Br5 Hg1 K1 Mn1 (space group C2/c, No. 15); r2SCAN+U+rVV10; average QTAIM charge of K: 0.87 e; average QTAIM charge of Hg: 0.79 e; average QTAIM charge of Mn: 1.31 e; average QTAIM charge of Br: -0.59 e
Ba2 Cl1 In1 O3 (space group P4/nmm, No. 129); r²SCAN; average QTAIM charge of Ba: 1.56 e; average QTAIM charge of In: 1.86 e; average QTAIM charge of O: -1.39 e; average QTAIM charge of Cl: -0.81 e
La2 Si3 Zn6 (space group P$\bar{6}$2m, No. 189); r²SCAN; average QTAIM charge of La: 1.42 e; average QTAIM charge of Zn: -0.02 e; average QTAIM charge of Si: -0.91 e
layered antiperovskite Li$_{7}$O$_{2}$Br$_{3}$; r²SCAN; average QTAIM charge of Li: 0.90 e; average QTAIM charge of O: -1.74 e; average QTAIM charge of Br: -0.93 e
Hf1 Ir2 La1 Ti1 (space group I$\bar{4}$m2, No. 119); r²SCAN; average QTAIM charge of La: 1.49 e; average QTAIM charge of Hf: 1.44 e; average QTAIM charge of Ti: 1.34 e; average QTAIM charge of Ir: -2.13 e
Si1 Ta2 (space group Pnma, No. 62); r²SCAN; average QTAIM charge of Ta: 0.70 e; average QTAIM charge of Si: -1.41 e
Ni2 Zr1 (space group Cmcm, No. 63); r²SCAN; average QTAIM charge of Zr: 1.55 e; average QTAIM charge of Ni: -0.78 e
Ag3 Ga9 In1 (space group C2/m, No. 12); r²SCAN; average QTAIM charge of Ag: -0.24 e; average QTAIM charge of In: 0.32 e; average QTAIM charge of Ga: 0.04 e
C$_{10}$H$_{8}$O$_{4}$ (space group P$\bar{1}$, No. 2); r2SCAN+rVV10; average QTAIM charge of C: 0.32 e; average QTAIM charge of H: 0.21 e; average QTAIM charge of O: -1.22 e
Pd5 Sn4 Sr2 (space group Fmmm, No. 69); r²SCAN; average QTAIM charge of Sr: 1.45 e; average QTAIM charge of Pd: -0.74 e; average QTAIM charge of Sn: 0.19 e
Mn2 Ni3 O24 P6 V1 (space group R3, No. 146); r2SCAN+U; average QTAIM charge of Ni: 1.53 e; average QTAIM charge of Mn: 1.81 e; average QTAIM charge of V: 2.45 e; average QTAIM charge of P: 3.89 e; average QTAIM charge of O: -1.42 e
Ag1 Au1 Bi1 (space group F$\bar{4}$3m, No. 216); r²SCAN; average QTAIM charge of Ag: 0.12 e; average QTAIM charge of Au: -0.62 e; average QTAIM charge of Bi: 0.49 e
Al1 Ca2 Zn2 (space group C2/m, No. 12); r²SCAN; average QTAIM charge of Ca: 1.32 e; average QTAIM charge of Zn: -1.34 e; average QTAIM charge of Al: 0.04 e
Al1 Gd3 Ni8 (space group P6$_{3}$/mmc, No. 194); r²SCAN; average QTAIM charge of Gd: 1.35 e; average QTAIM charge of Ni: -0.64 e; average QTAIM charge of Al: 1.11 e
As1 Ba1 Ge1 Ir2 (space group I4mm, No. 107); r²SCAN; average QTAIM charge of Ba: 1.33 e; average QTAIM charge of Ir: -0.59 e; average QTAIM charge of Ge: 0.03 e; average QTAIM charge of As: -0.18 e
Pb1 S1 (space group I4/mmm, No. 139); r2SCAN+rVV10; average QTAIM charge of Pb: 1.01 e; average QTAIM charge of S: -1.01 e